tetragonal Y3TaPt12 (#123), neutral Pt-site vacancy (VPt) (site 2 of 5), 32-atom supercell, referenced to the pure elements | DFT (PBEsol) | formation energy: 2.3 eV
hexagonal perovskite Ba5Ta4O15, Ba-site Y (YBa) (site 1 of 3), 1-in-5 replacement | hybrid DFT (HSE06) | calculated gap between the highest occupied and lowest unoccupied levels: 0.000 eV
NiAs-type TiSe (#194), Ti-site Ag (AgTi), 1-in-18 replacement | DFT (r2SCAN) | cell length a: 3.495 angstrom | c-axis length: 6.658 angstrom | avg. dopant–NN distance (6 neighbors): 2.698 angstrom | change in average atomic volume: 2.623 %
GaAlSe3, neutral Al vacancy in a sheet, 60-atom cell | DFT (r2SCAN) | total spin magnetic moment of the cell: 3 μ_B | largest local spin magnetic moment μ_spin: 0.411 μ_B
HfTi2Al2 (P4/mbm), (100) surface, 3.7 Å film | MACE-MPA-0 (machine-learned potential) | γ_surf: 1.9 J/m^2
monoclinic Cs2In2As2O (#12), (010) face, 10.8 Å thick layer | mTASK | VBM depth below vacuum: 3.6 eV
monoclinic SrGe2I6 (#12), nanosheet, 1L nanosheet | r²SCAN+rVV10 | VBM depth below vacuum: 6.3 eV
orthorhombic Sc3Ir2Co (#65) | DFT (r2SCAN) | mean atomic volume: 16 Å³/atom